DFT results

* Zr2I4BrCl [#6]: MACE-MPA-0 (machine-learned potential) (remark: doubtful: it includes the strain energy of another functional's geometry) E_mix (ref. ZrI2Cl and ZrI2Br, both Amm2) 0.018 meV atom⁻¹